Calculated properties

scalar-relativistic r2SCAN run on single gas-phase pair of neutral Kr and Pt atoms, unrestricted formalism, lowest electronic state obtained finished: S² expectation value at an internuclear distance of 2.4 Å = 0.00, S² expectation value at an internuclear distance of 2.6 Å = 2.00
HSE run on Si2N2O [Cmc21], C on N's site, charge 0, spin 1/2, about C1 symmetry, nucleus: Si with 1 O at 1.63 Å, 2 N at 1.72 to 1.73 Å and 1 C at 1.80 Å, 1.8 Å from the atom with the most spin, mean of 2 alike finished: atomic spin population (Voronoi partitioning) = 0.016 electrons, l = 0 projected spin population in the atom's PAW sphere = -0.004 electrons, l = 1 component of the spin population in the atom's PAW sphere = -0.005 electrons, atomic d spin population ρd (PAW sphere) = 0.009 electrons
B3LYP-D4/C-PCM with no outer waters run on aqueous [Ga(C2H3O2)(OH)(H2O)4]⁺ ion, octahedral, singlet, ligand bound by 1 carboxyl O; ligand, in any protonation state: acetate finished: O–H bond length for the most positively charged H = 0.973 Å, E_ZPE = 430.7 kJ/mol, ligancy of Ga = 6
scalar-relativistic CCSD(T) run on single gas-phase pair of neutral Br and Sn atoms, lowest-energy state found, with respect to the isolated atoms (remark: not checked against measurements) finished: interaction energy at a separation of 0.9 Å = 327.6 eV, interaction energy at a separation of 1 Å = 205.3 eV, interaction energy at a separation of 1.1 Å = 132.5 eV, interaction energy at a separation of 1.2 Å = 87.38 eV, interaction energy at a separation of 1.3 Å = 58.18 eV, interaction energy at a separation of 1.4 Å = 38.56 eV
r²SCAN run on non-polar orthorhombic (Pbcn) HfO2 with Ti on 6.25% of the cation sites, stress-free, one quasi-random Hf30Ti2O64 cell (remark: not checked against measurements) finished: energy above the polar orthorhombic phase (Pca2_1) = 1.2 meV per formula unit
CCSD(T)//ωB97X-D3(BJ) run on gas-phase dissociative ionization e⁻ + Hacac → acac + H⁺ + 2 e⁻, parent molecule: acetylacetone (enol), acac: the neutral radical of the acetylacetonato ligand finished: thermochemical threshold Eth(0 K) = 17.65 eV
transition-state theory on RPBE//r2SCAN+rVV10 run on Cl-terminated Si0.5Ge0.5(100)-(2×1) surface with one Cl per dimer atom, etch step (*Si)SiCl3 + HCl(g) → *SiH + SiCl4(g) (HCl breaking the last Si-Si back bond; once the site has reacted with 2 HCl), surface unit cell of 1.22 nm² (remark: r2SCAN+rVV10 missed its lab check on barriers; a higher saddle may lie on the way; a lower path may exist; includes the strain of a crowded layer; one random arrangement of the alloy) finished: base-10 logarithm of the forward rate per unoccupied site in s⁻¹, from the gas at 1 Torr, 25 °C = -35.3, base-10 logarithm of the forward rate per unoccupied site in s⁻¹, from the gas at 1 Torr, 250 °C = -18.9, base-10 logarithm of the forward rate per unoccupied site in s⁻¹, from the gas at 1 Torr, 600 °C = -10.0
transition-state theory on r2SCAN+rVV10 run on 4H-SiC(0001), with one OH on each top Si atom, reaction O-H* + MoOCl4 → O-MoCl4(OH)*, 0.98 nm² cell, gas at 10 Pa (remark: this method missed its lab check on sticking probabilities; a lower path may exist; an electron probably moves on adsorption; on the hexagonally stacked one of this polytype's two terraces; the product can fall back, so it assumes a further step that takes 1 s; with estimated vibrations) finished: log₁₀ of the net reaction rate per surface site (s⁻¹) at 150 °C, side reactions ignored = -22.4, log₁₀ of the net reaction rate per surface site (s⁻¹) at 250 °C, side reactions ignored = -20.9, log₁₀ of the net reaction rate per surface site (s⁻¹) at 350 °C, side reactions ignored = -19.9, log₁₀ of the net reaction rate per surface site (s⁻¹) at 450 °C, side reactions ignored = -19.2